| compound | space group | case | theory | remark | result |
|---|---|---|---|---|---|
| ordered HfSTe₀.₇₅Se₀.₂₅ | P1 | - | r2SCAN+D3(BJ) | doubtful: the gap is so narrow that the bands may be inverted | orientationally averaged effective hole mass (harmonic average) 0.264 m₀ |
| ordered Cd₀.₆Zn₀.₄S₀.₆Se₀.₄ | R3m | - | r2SCAN+D3(BJ) | - | orientationally averaged effective hole mass (harmonic average) 0.416 m₀ |
| YAlO₃ (yttrium orthoaluminate) | R-3 | - | DFT (LDA) | - | orientationally averaged effective hole mass (harmonic average) 1.657 m₀ |
| Mg₂Zn₃CdO₆ | Cm | - | DFT-PBEsol | - | orientationally averaged effective hole mass (harmonic average) 0.669 m₀; excess enthalpy over a mechanical mixture of Cm MgZn₂O₃ and Cm MgCd₂O₃ 15.42 meV atom⁻¹ |
| Sr2HfSnO6 | I4/m | - | DFT-PBE | doubtful | orientationally averaged effective hole mass (harmonic average) 2.104 m₀ |
| HfGeSi₄N₈ | Pm | - | DFT-PBEsol | doubtful | orientationally averaged effective hole mass (harmonic average) 3.020 m₀ |
| Sb₂Se₃ (antimony triselenide) | Pnma | isolated sheet, 4 layers | PBE+D3(BJ) | - | orientationally averaged effective hole mass (harmonic average) 0.353 m₀ |
| ordered Mg₀.₅Cd₀.₂₅Zn₀.₂₅O | R3m | - | DFT-PBE | - | orientationally averaged effective hole mass (harmonic average) 1.173 m₀; GH 70.61 GPa; aggregate Young's modulus Y (VRH) 182.5 GPa; elastic constant C11 247.8 GPa; elastic constant C12 97.75 GPa |
| In6P4SbAs | C222 | - | DFT-r2SCAN | - | orientationally averaged effective hole mass (harmonic average) 0.104 m₀; GH 30.65 GPa; aggregate Young's modulus Y (VRH) 78.80 GPa; excess enthalpy over a mechanical mixture of I-4m2 In₃P₂As and I-4m2 In₃P₂Sb 2.640 meV atom⁻¹; VRH Poisson's ratio 0.286; calculated Vickers hardness (empirical relation) 4.627 GPa |
| Li₄S₃O | P3m1 | - | DFT-PBE | - | orientationally averaged effective hole mass (harmonic average) 1.186 m₀; maximum zone-centre vibrational frequency of the computational cell 644.0 cm-1 |
| Sb8Se5S7 | Pm | - | PBE+D3(BJ) | - | orientationally averaged effective hole mass (harmonic average) 0.677 m₀; excess enthalpy over a mechanical mixture of Pnma Sb₂Se₃ and Pnma Sb₂S₃ 3.288 meV atom⁻¹ |
| Tl₂O (thallous oxide) | R-3m | isolated sheet, 1 layer | PBEsol+D3(BJ) | - | orientationally averaged effective hole mass (harmonic average) 0.195 m₀ |
| WMo3Te8 | Pmm2 | - | rev-vdW-DF2 | doubtful | orientationally averaged effective hole mass (harmonic average) 1.518 m₀ |
| Cd₄HfSnO₈ | P2/m | - | DFT-PBE | doubtful | orientationally averaged effective hole mass (harmonic average) 1.857 m₀ |
| HgZn2Se3 | Imm2 | - | PBE+D3(BJ) | - | orientationally averaged effective hole mass (harmonic average) 0.110 m₀ |
| PdSeO₃ (palladium selenite) | P2₁/m | isolated sheet, 1 layer | optB88-vdW | - | orientationally averaged effective hole mass (harmonic average) 1.984 m₀ |
| B1 barium sulphide | - | - | WC | - | orientationally averaged effective hole mass (harmonic average) 0.550 m₀ |
| WSSe | P-3m1 | sheet, 1 layer | DFT-r2SCAN | - | orientationally averaged effective hole mass (harmonic average) 0.457 m₀ |
| Pb₄Zr₂TiSnO₁₂ | I4mm | - | mBJ | - | orientationally averaged effective hole mass (harmonic average) 0.746 m₀ |
| Tl₃NSe₂S | Cm | - | DFT-r2SCAN | - | orientationally averaged effective hole mass (harmonic average) 1.256 m₀ |
| ordered Ta₀.₅Nb₀.₅VO₅ | Pm | - | DFT-r2SCAN | doubtful | orientationally averaged effective hole mass (harmonic average) 3.575 m₀ |
| ordered Hf₀.₂₅Ti₀.₇₅O₂ | I-42m | - | DFT-r2SCAN | - | orientationally averaged effective hole mass (harmonic average) 1.480 m₀ |
| ordered Hf₀.₅Zr₀.₅SiO₄ | I-4m2 | - | DFT-PBEsol | doubtful | orientationally averaged effective hole mass (harmonic average) 2.183 m₀ |
| ScInO3 | R32 | - | DFT-PBE | doubtful | orientationally averaged effective hole mass (harmonic average) 1.465 m₀ |
| SnGeS2 | Pmc21 | sheet, 4 layers | rev-vdW-DF2 | - | orientationally averaged effective hole mass (harmonic average) 0.421 m₀ |
| Na₃AuO | Pm-3m | - | DFT-PBEsol | - | orientationally averaged effective hole mass (harmonic average) 0.611 m₀ |
| PbNCSCl | P2₁/m | - | DFT (LDA) | doubtful | orientationally averaged effective hole mass (harmonic average) 0.951 m₀ |
| ordered W₀.₅Mo₀.₅SSe | Pm | - | PBE+D3(BJ) | - | orientationally averaged effective hole mass (harmonic average) 0.826 m₀ |
| ordered In₀.₅Ga₀.₅BN₂ | Pm | - | DFT (LDA) | - | orientationally averaged effective hole mass (harmonic average) 0.708 m₀ |
| ordered PbZr₀.₅Ti₀.₅O₃ | Amm2 | - | DFT (LDA) | doubtful | orientationally averaged effective hole mass (harmonic average) 0.562 m₀ |
| ordered Hf₀.₇₅Zr₀.₂₅S₂ | P-3m1 | isolated sheet, 1 layer | WC | - | orientationally averaged effective hole mass (harmonic average) 0.242 m₀ |
| Ti2GeO6 | C222 | - | DFT-PBE | doubtful | orientationally averaged effective hole mass (harmonic average) 2.325 m₀ |